{"formula": "threefold-coordinated oxygen vacancy adjacent to Sc in 4 nm HfO2 on 3.45 nm SiO2", "xc": "VASP (PBEsol, Makov-Payne)", "binding energy [eV]": 0.920, "MW [V]": 3.84, "log₁₀(retention time/s)": 6.46, "log₁₀(t_erase/s)": -2.23}